| formula | space group | theory | remark | energy of mixing from CdS and ZnS in the P63mc structure [meV/atom] |
|---|---|---|---|---|
| Zn2CdS3 | Cmc21 | PBE0 | doubtful: it includes the strain energy of another functional's geometry | 4.197 |